Computed values

At the r2SCAN level, Al$_{3}$B$_{5}$As$_{8}$ (#6) (remark: doubtful: it includes the strain energy of another functional's geometry) shows a ΔH$_{f}$ of 0.14 eV per atom.

According to PBEsol, a 2D sheet of In$_{2}$SeS (in-plane ε$_{xx}$ = ε$_{yy}$ = +2.4%) has an energy relative to the unstrained structure of 7.338 meV atom⁻¹ and an average in-plane stress σ$_{2D}$ (+ tensile, − compressive) of 1.660 N/m.

According to PBE+D3(BJ), Li$_{5}$Cl$_{4}$Br (#139) has a computed smallest direct gap of 6.088 eV.

At the PBEsol level, β-Si$_{3}$N$_{4}$ (#176) (biaxial ε$_{∥}$ = -2.4%, (0001) plane) shows an energy relative to the unstrained structure of 21.42 meV atom⁻¹ and a mean in-plane stress σ$_{∥}$ (positive = tensile) of -13.71 GPa.

At the rigid-ion Morse (force field) level, GeSi$_{2}$O$_{6}$ (#5) (under uniaxial strain of -0.75% in the [001] direction) shows an energy relative to the unstrained structure of 0.183 meV atom⁻¹ and a σ (uniaxial, tension positive) of -0.547 GPa.

At the r2SCAN level, Sc$_{2}$Ge$_{2}$Te$_{5}$ (#164) shows a computed energy band gap of 0.72 eV.

At the PBEsol level, Ce$_{3}$TaO$_{6}$Cl$_{3}$ (#176) ((0001) plane strained biaxially by +2.4%, remaining dimensions unchanged) shows an average nearest-neighbor distance ⟨d$_{NN}$⟩ of 2.305 Å, a minimum first-shell coordination distance d$_{min}$ of Ce of 2.307 Å and a first-shell Ce bond distance (max.) of 2.663 Å.

According to PBE, Cu2ZnGeTe4 (I-42m) (-1% biaxial strain in the (100) plane) has an energy relative to the unstrained structure of 1.205 meV atom⁻¹ and a mean in-plane stress σ$_{∥}$ (positive = tensile) of -0.655 GPa.